{"formula": "monoclinic Ba3Al2Bi4", "sg": "C2/c, #15", "xc": "HSE06 hybrid DFT", "calculated E_g [eV]": 0.80}
{"formula": "cubic CoMnCr4O8", "sg": "F-43m, #216", "xc": "r²SCAN+U", "calculated E_g [eV]": 2.72}
{"formula": "orthorhombic Cs2GeCl2F2", "sg": "Fmm2, #42", "xc": "DD-r²SCANH with spin-orbit coupling", "calculated E_g [eV]": 6.54}
{"formula": "orthorhombic Ni2CrMoO8", "sg": "Amm2, #38", "xc": "r2SCAN meta-GGA", "calculated E_g [eV]": 1.88}
{"formula": "triclinic HfB2O5", "sg": "P-1, #2", "xc": "r2SCAN meta-GGA", "calculated E_g [eV]": 5.12}
{"formula": "CaY3Te4", "sg": "Pm-3m", "xc": "DFT (PBEsol)", "calculated E_g [eV]": 0.00}
{"formula": "orthorhombic In18O19", "sg": "Imm2, #44", "xc": "r²SCANh", "calculated E_g [eV]": 1.86}
{"formula": "orthorhombic Ac8Sn4O3", "sg": "Pmm2, #25", "xc": "r2SCAN meta-GGA", "calculated E_g [eV]": 0.00}
{"formula": "tetragonal CdAl2SiP4", "sg": "I-42m, #121", "xc": "HSE06 hybrid DFT", "calculated E_g [eV]": 2.33}
{"formula": "monoclinic GaSbCl6", "sg": "P2_1/c, #14", "xc": "HSE06+D3", "calculated E_g [eV]": 4.83}
{"formula": "orthorhombic ZnTeO4", "sg": "Cmmm, #65", "xc": "HSE06 hybrid DFT", "calculated E_g [eV]": 2.20}
{"formula": "CsTlCdTe2Se", "sg": "Cc", "xc": "HSE06 hybrid DFT", "calculated E_g [eV]": 1.20}